* S_Al at the (101)[010] symmetric tilt grain boundary in θ-CuAl2, on an Al site at a distance of 1.5 Å from the grain boundary plane, 1 solute atom per 0.92 nm² of boundary: r²SCAN (remark: not checked against measurements; a lower structure of the clean boundary exists; the solute relaxes over 1 Å off that site) segregation energy from a substitutional site in bulk CuAl2 (negative if bound) -0.19 eV